ScInTe$_{2}$ in R-3m by r²SCAN+rVV10 => bulk elastic modulus 37 GPa